## MnNi12Si12 (space group Pmmm, no. 47)
r²SCAN results
bulk modulus B_0: 185 GPa

## TlSbO3 (space group Fd-3m, no. 227)
r2SCAN+rVV10 results
bulk modulus B_0: 141 GPa

## ZnBeSe2 (space group Pmn21)
r²SCAN results
bulk modulus B_0: 71 GPa

## CrAs (chromium arsenide) (space group P6_3/mmc, no. 194)
r²SCAN results
bulk modulus B_0: 103 GPa

## CaNiGe (space group Pnma, no. 62)
r²SCAN results
bulk modulus B_0: 82 GPa

## Zn2InTaN4 (space group I-42m)
r2SCAN+rVV10 results
bulk modulus B_0: 162 GPa

## LaYPd6 (space group P4/mmm)
r²SCAN results
bulk modulus B_0: 128 GPa

## Rb2CaF4 (space group I4/mmm, no. 139)
r²SCAN results
bulk modulus B_0: 41 GPa